Calculated properties

crystal; symmetry; theory; result; measured
L21 Fe2CoGa; Fm-3m; r²SCAN; "calculated density 8.27 g/cm³; energy relative to the most stable decomposition products 130 meV per atom; atomisation energy per atom 4.28 eV atom⁻¹; density of states at the Fermi level 0.64 per eV per atom"; -
Rb2SmSc2SbO8; P-1; r²SCAN+rVV10; calculated density 4.52 g/cm³; -
Na5Rh2RuO8; C2/m; r²SCAN; "calculated density 5.24 g/cm³; energy relative to the most stable decomposition products 41 meV per atom; atomisation energy per atom 4.26 eV atom⁻¹; density of states at the Fermi level 0.20 per eV per atom"; -
RbYO2; P63/mmc; PBE; "calculated density 4.92 g/cm³; energy relative to the most stable decomposition products -81 meV per atom; atomisation energy per atom 5.49 eV atom⁻¹"; -
Bi4GeTe7; P-3m1; optB86b-vdW; "calculated density 7.49 g/cm³; energy relative to the most stable decomposition products 2 meV per atom"; density 7.61 g/cm³ (hexagonal)
hexagonal ZrO; -; PBE; "calculated density 6.84 g/cm³; energy relative to the most stable decomposition products -37 meV per atom; atomisation energy per atom 7.31 eV atom⁻¹; density of states at the Fermi level 0.04 per eV per atom"; -
LiCeIr; Pnma; r²SCAN; "calculated density 9.70 g/cm³; atomisation energy per atom 4.77 eV atom⁻¹; density of states at the Fermi level 1.19 per eV per atom"; -
Ba2InReO6; Fm-3m; r²SCAN; "calculated density 7.96 g/cm³; energy relative to the most stable decomposition products 6 meV per atom; atomisation energy per atom 5.49 eV atom⁻¹; density of states at the Fermi level 0.45 per eV per atom"; -
VMn2Sb3; P6_3/mmc; r²SCAN; "calculated density 6.80 g/cm³; atomisation energy per atom 3.36 eV atom⁻¹; density of states at the Fermi level 0.45 per eV per atom"; -
AgInTe2; I-42d; r²SCAN+rVV10; "calculated density 5.93 g/cm³; energy relative to the most stable decomposition products -20 meV per atom; atomisation energy per atom 3.03 eV atom⁻¹"; density 6.05 g/cm³ (chalcopyrite, 298 K), cohesive energy 2.68 eV per atom (heat of atomization)
Na2Mn2GaO4F; R-3m; r²SCAN+U; calculated density 4.42 g/cm³; -
NaLaTc2O6; R32; r²SCAN; "calculated density 6.31 g/cm³; energy relative to the most stable decomposition products -28 meV per atom; atomisation energy per atom 5.75 eV atom⁻¹"; -
Li2In2GeSe6; Cc; r²SCAN+rVV10; "calculated density 4.63 g/cm³; energy relative to the most stable decomposition products 6 meV per atom; atomisation energy per atom 3.44 eV atom⁻¹"; density 4.642 g/cm³ (monoclinic, X-ray density)
K2Cd3Te4; P4_2/nnm; r²SCAN+rVV10; "calculated density 4.98 g/cm³; atomisation energy per atom 2.53 eV atom⁻¹"; K2Cd3Te4 (orthorhombic): density 4.93 g/cm³ (193 K, calculated from X-ray cell)
Cs3NiO2(O2)2; P-1; r²SCAN+U; "calculated density 4.02 g/cm³; energy relative to the most stable decomposition products 14 meV per atom"; -
InI3; C2/m; optB86b-vdW; "calculated density 4.37 g/cm³; energy relative to the most stable decomposition products 55 meV per atom"; InI3 (monoclinic, P21/c): density 4.69 g/cm³ (298 K)
CaCO3; Ama2; r²SCAN; "calculated density 2.71 g/cm³; energy relative to the most stable decomposition products 46 meV per atom; atomisation energy per atom 6.03 eV atom⁻¹"; CaCO3 (R-3c): density 2.7 g/cm³ (298 K), cohesive energy 2849.3 kJ/mol (298 K, standard enthalpy of atomisation)
RbTlSe; C2/m; r²SCAN+rVV10; "calculated density 5.95 g/cm³; energy relative to the most stable decomposition products -44 meV per atom; atomisation energy per atom 2.85 eV atom⁻¹"; -
Rb2CrO3; Pbcn; r²SCAN+U; "calculated density 4.40 g/cm³; energy relative to the most stable decomposition products 12 meV per atom"; -
C7H5N3S2; P1; r²SCAN+D4; calculated density 1.35 g/cm³; -
Lu3Au3Sb4; I-43d; r²SCAN; "calculated density 11.34 g/cm³; energy relative to the most stable decomposition products -11 meV per atom; atomisation energy per atom 4.13 eV atom⁻¹"; -
Sc4Pt7Ga6; Im-3m; PBE; "calculated density 11.42 g/cm³; energy relative to the most stable decomposition products -62 meV per atom; atomisation energy per atom 5.18 eV atom⁻¹; density of states at the Fermi level 0.31 per eV per atom"; -
Ba5Mn2O7; P-1; r²SCAN+U; calculated density 5.84 g/cm³; -
LuAlCl6; R3; r²SCAN+rVV10; "calculated density 3.44 g/cm³; energy relative to the most stable decomposition products 18 meV per atom; atomisation energy per atom 4.25 eV atom⁻¹"; -
BaLuScO4; Cmcm; r²SCAN; "calculated density 7.03 g/cm³; energy relative to the most stable decomposition products 10 meV per atom; atomisation energy per atom 6.69 eV atom⁻¹"; -
Lu2Sc2ReNi3; Pn-3m; r²SCAN; "calculated density 9.79 g/cm³; energy relative to the most stable decomposition products 141 meV per atom; atomisation energy per atom 5.06 eV atom⁻¹; density of states at the Fermi level 0.56 per eV per atom"; -
BaTe2; C2/c; r²SCAN; "calculated density 5.23 g/cm³; energy relative to the most stable decomposition products 21 meV per atom; atomisation energy per atom 3.60 eV atom⁻¹"; -
AgSi2P3; Cc; r²SCAN; "calculated density 3.67 g/cm³; energy relative to the most stable decomposition products 8 meV per atom; atomisation energy per atom 3.88 eV atom⁻¹"; -
Zr3Ni3Zn3H2; P-62m; r²SCAN; "calculated density 7.52 g/cm³; atomisation energy per atom 4.10 eV atom⁻¹; density of states at the Fermi level 0.71 per eV per atom"; -
Ni3Cm4O9; C2/m; r²SCAN; "calculated density 10.57 g/cm³; energy relative to the most stable decomposition products 159 meV per atom; atomisation energy per atom 5.88 eV atom⁻¹"; -
Tm8Rh3Ir5; Pm-3m; r²SCAN; "calculated density 14.43 g/cm³; energy relative to the most stable decomposition products 3 meV per atom; density of states at the Fermi level 0.33 per eV per atom"; -
Ba3Nb4O12; Im-3m; r²SCAN; "calculated density 6.09 g/cm³; energy relative to the most stable decomposition products 10 meV per atom; atomisation energy per atom 6.58 eV atom⁻¹; density of states at the Fermi level 0.19 per eV per atom"; -